Calculated properties

With HSE06 (relaxed in HSE06), we obtain for self-trapped holes (a peroxide at charge +2) in amorphous Ga-Zn oxide (Ga:Zn = 1:2) (remark: a learned potential made the glass; not checked against measurements, and a related check on crystals missed) a standard deviation over sites at the top of the valence band of the transition level (+2/0) of 0.27 eV, a standard deviation over sites at the top of the valence band of the transition level (+2/+1) of 0.49 eV, a standard deviation over sites at the top of the valence band of the transition level (+1/0) of 0.14 eV, a standard deviation over sites at the top of the valence band of the transition level above valence band (+2/0) of 0.29 eV, a standard deviation over sites at the top of the valence band of the transition level above valence band (+2/+1) of 0.57 eV and a standard deviation over sites at the top of the valence band of the transition level above valence band (+1/0) of 0.13 eV.
Calculations on CH3CCH2* → CH2CCH2* + H* on the Mo/Si-terminated (110) surface of tetragonal MoSi2 with rev-vdW-DF2 (remark: this method missed its lab check) yield an activation barrier from the adsorbed reactant of 0.25 eV.